Calculated properties

Compound; System; Method; Remark; Shortest bond from adsorbate Nb to surface W [Å]
NbCl5(ads) on clean W(110); undissociated, 0.88 molecules/nm²; vdW-DF2; at best metastable, as a reacted form is lower in r2SCAN+rVV10; 2.75